Computed values

## bixbyite In2O3 (Ia-3), Ba on In's site, S6-symmetric In site, charge -1, no free-carrier scattering, 1e20 defects/cm³, 300 K, relaxation-time approximation
PBEsol (partly with r2SCAN force constants) + T-matrix and Boltzmann transport results
remark: the same calculation in r2SCAN missed its lab check on dopants that give free carriers; the defect's scattering is probably a little low; rough, as an atom is too loosely held to be harmonic
phonon frequency (below which 50% of the heat is carried): 1.5 THz
phonon mean free path (below which 50% of the heat is carried): 70 nm